Computed values

According to DFT-r2SCAN, TiPdPt2 (space group #123) has an unscreened Drude plasma energy of 2.66 eV, a lowest bare plasma energy over all polarisations of 2.61 eV, a position of the lowest plasmon resonance of 21.88 eV, a solar-weighted absorptance of an optically thick sample of 38 %, a daylight transmission at 10 nm thickness of 8 % and a spectral width of the indefinite-permittivity range of 0.00 eV.
According to DFT-r2SCAN, HfMnAu4 (space group P4/mmm) has an unscreened Drude plasma energy of 4.48 eV, a lowest bare plasma energy over all polarisations of 3.80 eV, a position of the lowest plasmon resonance of 10.44 eV, a solar-weighted absorptance of an optically thick sample of 48 %, a daylight transmission at 10 nm thickness of 28 % and a spectral width of the indefinite-permittivity range of 0.00 eV.
At the r2SCAN+U level, AgCu3Mn4O12 (space group #204) shows an unscreened Drude plasma energy of 1.49 eV, a position of the lowest plasmon resonance of 0.51 eV, an optical transparency window width ΔE above the plasmon of 0.00 eV, a solar-weighted absorptance of an optically thick sample of 70 %, a daylight transmission at 10 nm thickness of 51 % and a mean imaginary part of the interband dielectric function from 800 to 2500 nm of 3.4.
According to DFT-r2SCAN, Pd3Au3Zn2 (space group P-62m) has an unscreened Drude plasma energy of 6.34 eV, a plasmonic quality factor −ε_1/ε_2 at 633 nm of 0.33, a solar-weighted absorptance of an optically thick sample of 34 %, a daylight transmission at 10 nm thickness of 29 %, a spectral width of the indefinite-permittivity range of 0.00 eV and a mean imaginary part of the interband dielectric function from 800 to 2500 nm of 26.
According to DFT-r2SCAN, Pd3Pt2Zn2 (space group #12) has an unscreened Drude plasma energy of 4.43 eV, a lowest bare plasma energy over all polarisations of 3.87 eV, a plasmonic quality factor −ε_1/ε_2 at 633 nm of 0.42, a solar-weighted absorptance of an optically thick sample of 33 %, a daylight transmission at 10 nm thickness of 23 % and a spectral width of the indefinite-permittivity range of 0.00 eV.
At the DFT-r2SCAN level, Sr4Pd2In3 (space group C2/m) shows an unscreened Drude plasma energy of 2.99 eV, a lowest bare plasma energy over all polarisations of 2.41 eV, a position of the lowest plasmon resonance of 9.93 eV, a plasmonic quality factor −ε_1/ε_2 at 633 nm of 0.84, a solar-weighted absorptance of an optically thick sample of 37 % and a daylight transmission at 10 nm thickness of 43 %.
At the DFT-r2SCAN level, BaCaMgGa (space group #216) shows an unscreened Drude plasma energy of 3.82 eV, a position of the lowest plasmon resonance of 9.82 eV, a plasmonic quality factor −ε_1/ε_2 at 633 nm of 0.32, a solar-weighted absorptance of an optically thick sample of 39 %, a daylight transmission at 10 nm thickness of 27 % and a mean imaginary part of the interband dielectric function from 800 to 2500 nm of 27.
At the DFT-r2SCAN level, Ca8IrIn2 (space group #12) shows an unscreened Drude plasma energy of 2.04 eV, a lowest bare plasma energy over all polarisations of 1.80 eV, a position of the lowest plasmon resonance of 10.21 eV, a plasmonic quality factor −ε_1/ε_2 at 633 nm of 0.33, a solar-weighted absorptance of an optically thick sample of 45 % and a daylight transmission at 10 nm thickness of 34 %.
According to DFT-r2SCAN, TiNbSi2Sb2 (space group #99) has an unscreened Drude plasma energy of 3.02 eV, a lowest bare plasma energy over all polarisations of 1.97 eV, a position of the lowest plasmon resonance of 18.51 eV, a solar-weighted absorptance of an optically thick sample of 50 %, a daylight transmission at 10 nm thickness of 17 % and a spectral width of the indefinite-permittivity range of 0.00 eV.
According to DFT-r2SCAN, Ba2Pt6GeSi (space group #12) has an unscreened Drude plasma energy of 3.42 eV, a lowest bare plasma energy over all polarisations of 2.93 eV, a position of the lowest plasmon resonance of 11.96 eV, a solar-weighted absorptance of an optically thick sample of 45 %, a daylight transmission at 10 nm thickness of 23 % and a spectral width of the indefinite-permittivity range of 0.00 eV.
According to DFT-r2SCAN, Ta6WRh (space group #139) has an unscreened Drude plasma energy of 5.36 eV, a lowest bare plasma energy over all polarisations of 4.24 eV, a position of the lowest plasmon resonance of 22.69 eV, a plasmonic quality factor −ε_1/ε_2 at 633 nm of 0.18, a solar-weighted absorptance of an optically thick sample of 36 % and a daylight transmission at 10 nm thickness of 19 %.
According to DFT-r2SCAN, HfNi3Pt4 (space group #139) has an unscreened Drude plasma energy of 3.37 eV, a lowest bare plasma energy over all polarisations of 2.81 eV, a position of the lowest plasmon resonance of 22.21 eV, a plasmonic quality factor −ε_1/ε_2 at 633 nm of 0.01, a solar-weighted absorptance of an optically thick sample of 37 % and a daylight transmission at 10 nm thickness of 19 %.